Computed values

At the r2SCAN ΔSCF on r2SCAN+rVV10 geometries level, a surface N atom (bonded to 5 Ti, and to Si of the adsorbate; 0.1 Å above the adsorbate-free surface's top heavy atom) beside intact adsorbed SiCl2 on bare TiN(100) (coverage 0.86 per nm²) (remark: its lab check passed, but had no case like this) shows a core-level N 1s binding energy (from the Fermi level, calibrated to one measured line) of 397.40 eV, a core-level N 1s binding-energy shift (relative to the substrate's own line) of 0.18 eV, an initial-state part of the N 1s shift (relative to the substrate's own line) of 0.01 eV and a final-state (screening) part of the N 1s shift (relative to the substrate's own line) of 0.17 eV.

At the HSE06 ΔSCF on r2SCAN+rVV10 geometries level, an N atom (in C16H40N4Ta, which has no bond to the surface; bonded to C and Ta) of reacted Ta(NtBu)(NEt2)3 (turned into C16H40N4Ta (with H from the slab, with no bond to the surface)) on β-Si3N4(0001) surface with 6.0 OH and 6.0 NH groups per nm² (adsorption density 0.67 nm⁻²) (remark: its lab check passed, but had no case like this; the surface is metastable, as it has a lower form; other products may be lower) shows a core-level N 1s binding energy (from the vacuum level of the adsorbate-free surface, calibrated to one measured line) of 402.94 eV and a core-level N 1s binding-energy shift (relative to the substrate's own line) of 0.03 eV.

According to HSE06 ΔSCF on r2SCAN+rVV10 geometries, an N atom (in C6H18HfN3; bonded to 2 C and Hf, and to Ga of the surface; one of 2 alike) of the adsorbed product of the step Hf(NMe2)4 → Hf(NMe2)3* + NMe2* on beta-Ga2O3 (010) (clean surface) (adsorption density 0.73 nm⁻²) (remark: its lab check passed, but had no case like this; the surface is metastable, as it has a lower form; the product may have lower forms) has a core-level N 1s binding energy (from the vacuum level of the adsorbate-free surface, calibrated to one measured line) of 404.76 eV.

At the r2SCAN ΔSCF on r2SCAN+rVV10 geometries level, an N atom (in C4H13N2Si; bonded to 2 C and Si) of reacted SiH(NMe2)3 (split into C4H13N2Si (on Hf and O) and C2H6N (on Hf)) on bare monoclinic HfO2(001) (coverage 0.95 per nm²) (remark: its lab check passed, but had no case like this; the surface is metastable, as it has a lower form; other products may be lower) shows a core-level N 1s binding energy (from the vacuum level of the adsorbate-free surface, calibrated to one measured line) of 404.04 eV.